Computed values

With r2SCAN, we obtain for wurtzite beryllium sulphide in P6₃mc, no. 186 (at 3 GPa) a relative volume change of -2.891 %.
Calculations on HgTl₂SnI₄ in C2/m, no. 12 with r2SCAN yield a formation energy per atom of -0.68 eV/atom.